Computed values

Si₃H₈ adsorbed on the Cl-precovered (8.0 nm⁻²), Si-terminated (112) surface of tetragonal WSi₂ (supercell area of 1.24 nm²) was studied in rev-vdW-DF2 (remark: the surface itself rearranges; the layer rearranges into a lower form than its reference; the layer has a lower arrangement that the search missed; may include a further rebuilding of the surface), where its maximum Si-H bond length within the adsorbate equals 1.50 angstrom and its silicon–silicon bond length in the adsorbate equals 2.35 angstrom.
Within rev-vdW-DF2, SiH₃N(CH₃)₂ on Co/Si-terminated CoSi(100) with preadsorbed Cp (1.9 nm⁻²) (supercell area of 1.56 nm²) (remark: it may split as it lands) is found to have a maximum Si-H bond length within the adsorbate of 1.81 angstrom.
Within rev-vdW-DF2, adsorbed SiH₃N(CH₃)₂ on dmap-precovered (1.9 nm⁻²) Ni/Si-terminated NiSi(111) (1.54 nm² cell, dmap: 1-dimethylamino-2-propoxide) (remark: an adsorbed state may be short-lived; the layer has a lower arrangement that the search missed) is found to have a maximum Si-H bond length within the adsorbate of 1.69 angstrom.